First-principles data

Task: estimate the DD-r2SCAN result for F on O's site next to N on O's site in HfZrO4 [Pc] (an ordered alloy, in its lowest form at each charge) (remark: not checked against measurements).
Answer: (−1/0) thermodynamic transition level above the valence band edge 5.82 eV, pressure coefficient of the (0/-1) transition level relative to the valence band maximum 20 meV/GPa and d(EC − ET)/dp, 0/-1 level -6 meV/GPa

Task: estimate the rev-vdW-DF2 result for Sn adatom on free-standing monolayer 2H-WS2 (remark: such values missed their lab check).
Answer: (+1/+2) thermodynamic transition level above the valence band edge -0.39 eV, (+1/+2) thermodynamic transition level below the conduction band edge 2.25 eV, defect level ε(+2/+1) with respect to the vacuum level -6.32 eV, (0/+1) thermodynamic transition level above the valence band edge 0.76 eV, (0/+1) thermodynamic transition level below the conduction band edge 1.10 eV and defect level ε(+1/0) with respect to the vacuum level -5.17 eV

Q: What does HSE06 give for a Fe substitutional on Cd (Fe_{Cd}) in zinc blende CdS [F-43m, No. 216] (remark: less sure for a partly filled d or f shell; this method missed its lab check)?
A: The (0/+1) thermodynamic transition level above the valence band edge is 0.74 eV and the (0/+1) thermodynamic transition level below the conduction band edge is 1.37 eV.

Q: What does HSE06 give for a pair made of an O interstitial and a H interstitial (O_{i}–H_{i}) in Si-I (μ_tot(q = +1) = 0 μB, μ_tot(q = 0) = 1 μB) (remark: one charge is never the lowest (negative U))?
A: The (0/+1) thermodynamic transition level above the valence band edge is 0.97 eV and the (0/+1) thermodynamic transition level below the conduction band edge is 0.17 eV.

Task: estimate the r2SCAN+rVV10 result for Pd adatom on free-standing monolayer 2H-MoSe2 (remark: the carrier is lower when delocalised; such values missed their lab check).
Answer: (−1/0) thermodynamic transition level above the valence band edge 2.27 eV, (−1/0) thermodynamic transition level below the conduction band edge -0.70 eV and defect level ε(0/-1) with respect to the vacuum level -3.31 eV

Task: estimate the HSE06 result for an Ir substitutional on In (Ir_{In}) in cubic InP [F-43m, No. 216] (remark: spin-orbit coupling matters here, and is left out; less sure for a partly filled d or f shell).
Answer: (0/+1) thermodynamic transition level above the valence band edge 0.71 eV, (0/+1) thermodynamic transition level below the conduction band edge 0.70 eV, (−1/0) thermodynamic transition level above the valence band edge 1.08 eV and (−1/0) thermodynamic transition level below the conduction band edge 0.34 eV

Q: What does r2SCAN give for an Al monovacancy (V_{Al}) in sapphire (Al2O3) (M_tot = 2 μ_B at q = +1, M_tot = 3 μ_B at q = 0, metastable state at q = +1) (remark: may be a broken-symmetry spin state; the spin is unsure; this method missed its lab check)?
A: The (0/+1) thermodynamic transition level above the valence band edge is 0.27 eV and the (0/+1) thermodynamic transition level below the conduction band edge is 6.88 eV.

Task: estimate the r2SCAN result for a B interstitial (B_{i}) in monoclinic HfO2 (M_tot = 1 μ_B at q = -2, M_tot = 0 μ_B at q = -3, metastable state at q = -3) (remark: one charge is never the lowest (negative U); this method missed its lab check).
Answer: (−3/−2) thermodynamic transition level above the valence band edge 4.08 eV and (−3/−2) thermodynamic transition level below the conduction band edge 0.51 eV